Simulation summary

InNpBr$_4$ (C2/c) / r2SCAN+U / nearest neighbours (Np–Br) 2.85 Å / nearest neighbours (In–Br) 3.21 Å
Y$_6$Rh$_5$In (Immm) / r2SCAN / interband ε2 (0.5 eV) 66 / interband ε2 (0.75 eV) 32 / interband ε2 (1 eV) 23 / interband ε2 (1.25 eV) 18 / interband ε2 (1.5 eV) 13 / interband ε2 (2 eV) 8.0
Ta2Ru5Rh (Pbam) / r2SCAN / width of hyperbolic range 0.00 eV / mean interband ε2 from 800 to 2500 nm 50
La$_3$Ag$_2$Zn$_2$Si$_4$ (Immm) / r2SCAN / field gradient Vzz (Ag) -3.29 ×10²¹ V/m² / field gradient's asymmetry (Ag) 0.47 / field gradient Vzz (Zn) 2.96 ×10²¹ V/m² / field gradient's asymmetry (Zn) 0.66 / quadrupole coupling size (Zn) 8.72 MHz / highest NQR line (Zn) 2.44 MHz
Ti$_3$Pd$_2$Al$_3$ (Pmmm) / r2SCAN / states at the Fermi level per eV per atom of its element (Ti 3d) 0.96 / states at the Fermi level per eV per atom of its element (Pd 4d) 0.22 / states at the Fermi level per eV per atom of its element (Al 3p) 0.19
ScZnGaAl (Pmmm) / r2SCAN / shear modulus 72.4 GPa / Young's modulus 172 GPa / Poisson ratio 0.19 / density 5.19 g/cm³ / hydrostatic bulk modulus 91.2 GPa / universal anisotropy index 0.03
BaAg$_2$BSe$_4$ (I$\bar{4}$2m) / r2SCAN (remark: metallic, and in good metals electrons carry most of the heat) / bulk over shear modulus 2.58 / longitudinal sound speed 3.67 km/s / transverse sound speed 1.85 km/s / mean sound speed 2.08 km/s / Debye temperature 216 K / minimum lattice thermal conductivity 0.50 W/(m K)
Rb$_3$DyTa$_2$O$_8$ (P$\bar{3}$m1) / r2SCAN / distance to the next valence band 0.00 eV
KNa$_2$PuBr$_6$ (R3) / r2SCAN+U / nearest neighbours (Pu–Br) 2.90 Å / nearest neighbours (Na–Br) 2.92 Å / nearest neighbours (K–Br) 3.20 Å
C15H15BrN4 (P21/m) / r2SCAN+rVV10 / formation energy -0.04 eV per atom
TiCu$_2$Si$_2$ (I4/mmm) / r2SCAN / elastic constant (C11) 194 GPa / elastic constant (C12) 121 GPa / elastic constant (C13) 119 GPa / elastic constant (C33) 268 GPa / elastic constant (C44) 63.4 GPa / elastic constant (C66) 72.9 GPa
SrCuCrTe$_3$ (Cmcm) / r2SCAN+rVV10 / states at the Fermi level per eV per atom of its element (Sr 4d) 0.041 / states at the Fermi level per eV per atom of its element (Cu 3d) 0.13 / states at the Fermi level per eV per atom of its element (Cr 3d) 0.19 / states at the Fermi level per eV per atom of its element (Te 5s) 0.007 / states at the Fermi level per eV per atom of its element (Te 5p) 0.20
ZrTi$_2$O$_6$ (Cm) / GW (G0W0@r2SCAN) / calculated least direct gap 4.95 eV / quasiparticle weight at valence top 0.75 / quasiparticle weight at conduction bottom 0.74 / calculated band gap with spin-orbit coupling 4.95 eV / calculated least direct gap with spin-orbit coupling 4.95 eV
Ag$_3$TeSe$_2$ (C2/m) / r2SCAN+rVV10 / plasma frequency 2.46 eV / rms Fermi velocity 4.22 ×10⁵ m/s / resistivity times mean free path 37.1 ×10⁻¹⁶ Ω m² / lowest plasma frequency 1.43 eV / highest plasma frequency 3.30 eV / resistivity times mean free path along best axis 23.2 ×10⁻¹⁶ Ω m²
RbVO$_2$(SO$_4$)·3H$_2$O (P2$_1$) / r2SCAN / electrons per atom (filled shells, S 3p) 1.2 / band centre from the valence band top (filled shells, S 3p) -5.94 eV / electrons per atom (filled shells, O 2p) 4.9 / band centre from the valence band top (filled shells, O 2p) -2.65 eV
SrCa3Ni (P-1) / r2SCAN+rVV10 / electrons per atom (filled shells, Ni 3d) 9.2 / band centre from the Fermi level (filled shells, Ni 3d) -1.51 eV